Computed values

| Crystal | Space group | System | lab value | Theory | Remark | Calculated band gap [eV] |
|---|---|---|---|---|---|---|
| InGaSSe | R3m | -0.8% biaxial strain in the (0001) plane | - | HSE06+D3 | - | 1.76 |
| Mg2Cu | #164 | - | Mg2Cu (Fddd): band gap 0 eV (metallic, no gap) | hybrid DFT (HSE06) | - | 0.00 |
| cubic PuAl3 | - | +1.5% (001) biaxial strain | - | DFT (LDA) | - | 0.00 |
| Pd2AuCuSn4 | #149 | - | - | hybrid DFT (HSE06) | - | 0.00 |
| CuGa4MnSe8 | #160 | +4.5% (0001) biaxial strain | - | hybrid DFT (HSE06) | - | 0.00 |
| AuCuIn2O2Se2 | #115 | - | - | hybrid DFT (HSE06) | - | 0.00 |
| TaCo4Ge6 | #121 | - | - | PBEsol+DMFT | - | 0.00 |
| C14H4S12 | #4 | -2.4% [100] uniaxial strain, lateral dimensions fixed | - | HSE06+D3 | doubtful: the k-points may have missed a band edge, or a crossing of bands | 2.16 |